Ba2GdCu5S6 [C2/m] / DFT-r2SCAN / average Bader volume of Ba: 25.5 Å³ / average Bader volume of Gd: 16.3 Å³ / average Bader volume of Cu: 13.2 Å³ / average Bader volume of S: 25.1 Å³
CrGeNbO6 [P42nm] / r2SCAN+U / net spin moment: 0.00 μB/atom
rhombohedral Bi₂AgTeS₃ [R-3m, rhombohedral] / r2SCAN+rVV10 / spectral reflectance R(λ) at 450 nm: 42 % / spectral reflectance R(λ) at 550 nm: 39 % / spectral reflectance R(λ) at 633 nm: 34 % / spectral reflectance R(λ) at 650 nm: 33 %
La6PdSe5 [C2/m] / r2SCAN+rVV10 / 11 component of the elastic stiffness tensor in Voigt notation: 114 GPa / 12 component of the elastic stiffness tensor in Voigt notation: 45.0 GPa / 13 component of the elastic stiffness tensor in Voigt notation: 57.6 GPa / 22 component of the elastic stiffness tensor in Voigt notation: 115 GPa / 23 component of the elastic stiffness tensor in Voigt notation: 57.0 GPa / 33 component of the elastic stiffness tensor in Voigt notation: 103 GPa
orthorhombic Al₆Co₅Mn [Cmmm, orthorhombic] / DFT-r2SCAN / net magnetization: 0.14 T / P(E_F): -50 %
tetragonal TaPtCuO₆ [P4₂nm, tetragonal] / DFT-r2SCAN / first-neighbor distance r(Ta–O): 1.96 Å / first-neighbor distance r(Cu–O): 1.97 Å / first-neighbor distance r(Pt–O): 1.97 Å
monoclinic SnY₆Te₂Se₃ [C2/m, monoclinic], Mössbauer signal from 119Sn nuclei / r2SCAN+rVV10 / Sn Mössbauer isomer shift with respect to CaSnO₃ or SnO₂: 1.84 mm/s / quadrupole splitting ΔE_Q of Sn: 0.12 mm/s / Sn-site V_zz: -1.47 ×10²¹ V/m² / asymmetry parameter η of the Sn EFG tensor: 0.27
cubic Ir₂MnHf [Fm-3m, cubic] / DFT-r2SCAN / DOS at the Fermi level (SOC included): 0.18 per eV per atom / atomisation energy per atom including spin-orbit effects: 6.31 eV atom⁻¹
SrZnNi(PO4)2 [P-1] / DFT-HSE06 / calculated E_g: 5.48 eV
monoclinic AgCeF₅ [C2/c, monoclinic] / DFT-r2SCAN / average partial charge on silver by Bader partitioning: 0.88 e / average partial charge on cerium by Bader partitioning: 2.62 e / average partial charge on fluorine by Bader partitioning: -0.70 e
rhombohedral BiCa₂SbO₆ [R3, rhombohedral] / r2SCAN+SOC / valence-band spin splitting: 0.00 meV / magnitude of the conduction-band spin splitting: 76 meV / spin-splitting strength α in the conduction band: 0.51 eV Å
monoclinic Co₃V₄Ta₂C₃ [C2/c, monoclinic] / DFT-r2SCAN / D(E_F): 0.53 per eV per atom
monoclinic Rh₂NiK₂O₆ [C2/m, monoclinic] / r2SCAN+U shifted to the HSE06 gap / refractive index n (λ → ∞): 2.83 / electronic contribution to the dielectric constant: 8.02 / real refractive index (589 nm): 2.90 / long-wavelength birefringence: 1.334 / Δn at 589 nm: 2.544 / direct absorption edge (α = 1 μm⁻¹): 1.26 eV
cubic PaMn₄Li₃O₁₂ [Im-3, cubic] / r2SCAN+U shifted to the HSE06 gap / refractive index n (λ → ∞): 2.69 / electronic contribution to the dielectric constant: 7.21 / real refractive index (589 nm): 3.08 / direct absorption edge (α = 1 μm⁻¹): 2.29 eV / calculated offset of the absorption onset above the band gap: 0.11 eV / direct absorption edge (α = 10 μm⁻¹): 2.42 eV
orthorhombic HoSI [Pmmn, orthorhombic] / r2SCAN+rVV10 / volume per atom: 33.4 Å^3/atom
trigonal Ag₂SrTeSe [P3m1, trigonal] / DFT-HSE06 / calculated direct gap E_g^dir: 1.23 eV / calculated SOC-corrected band gap: 1.00 eV / calculated minimum direct band gap with spin-orbit coupling: 1.00 eV
Ti(IO3)2F2 [P21] / r2SCAN+rVV10 / number of 3d electrons per titanium atom in filled states: 1.9 / centre of gravity of the occupied Ti 3d states with respect to the top of the valence band: -3.69 eV / number of 5p electrons per iodine atom in filled states: 2.2 / centre of gravity of the occupied I 5p states with respect to the top of the valence band: -5.01 eV / number of 2p electrons per oxygen atom in filled states: 4.9 / centre of gravity of the occupied O 2p states with respect to the top of the valence band: -2.23 eV
Pd7Cu4Au [P-3m1] / DFT-r2SCAN / average partial charge on palladium by Bader partitioning: -0.12 e / average partial charge on copper by Bader partitioning: 0.27 e / average partial charge on gold by Bader partitioning: -0.21 e
monoclinic Ga₂Pd₈Te [C2/m, monoclinic] / DFT-r2SCAN (remark: metallic, and in good metals electrons carry most of the heat) / B/G: 4.21 / longitudinal elastic wave velocity (v_l): 4.06 km s⁻¹ / shear-wave speed c_s: 1.72 km s⁻¹ / average speed of sound: 1.95 km s⁻¹ / Debye temperature θ_D: 231 K / κ_min: 0.66 W/m-K
Na3MoCl6 [P-31c] / r2SCAN+U+rVV10 / convex hull distance ΔE_hull: 0.0 meV per atom / crystal density: 2.57 g/cm3
cubic AgCu₄Tb [F-43m, cubic] / DFT-r2SCAN (remark: metallic, and in good metals electrons carry most of the heat) / B/G: 2.87 / longitudinal elastic wave velocity (v_l): 4.27 km s⁻¹ / shear-wave speed c_s: 2.08 km s⁻¹ / average speed of sound: 2.34 km s⁻¹ / Debye temperature θ_D: 283 K / κ_min: 0.78 W/m-K
triclinic KHC₄O₄Cl₂ [P1, triclinic] / DFT-r2SCAN / CBM effective mass: 5.00 m_e
Rb4OI2 [I4/mmm] / r2SCAN+rVV10 shifted to the HSE06 gap / refractive index n (λ → ∞): 1.70 / electronic contribution to the dielectric constant: 2.89 / real refractive index (589 nm): 1.76 / long-wavelength birefringence: 0.027 / Δn at 589 nm: 0.024 / direct absorption edge (α = 1 μm⁻¹): 2.62 eV
orthorhombic CrSbTe₃ [Pnma, orthorhombic] / r2SCAN+rVV10 shifted to the HSE06 gap / calculated offset of the absorption onset above the band gap: 0.28 eV / direct absorption edge (α = 10 μm⁻¹): 1.46 eV / absorption coefficient at 589 nm from direct transitions: 48 per μm / ideal solar cell efficiency η (thickness L = 0.5 μm, direct absorption): 23.8 %